Calculated properties

| Crystal | Space group | Case | Functional | Result |
|---|---|---|---|---|
| Co4NbTi | F-43m | +1.5% biaxial strain in the (001) plane | LDA | computed energy band gap 0.00 eV |
| CuIrGe2 | Pnnm | - | PET-OMat-S (machine-learned potential) | atomic volume 16.3 Å³/atom |